{"compound": "wurtzite AlN", "space_group": "P6_3mc", "system": "Li-for-Al substitution adjacent to a S-for-N substitution, charge 0, spin 1/2, about Cs symmetry, nucleus: Al with 4 N at 1.89 to 1.90 Å, 1.89 Å from the atom with the most spin", "method": "r2SCAN on HSE06 geometries", "e²qQ/h of ²⁷Al [MHz]": 3.51, "Voronoi spin population of the atom [electrons]": -0.006}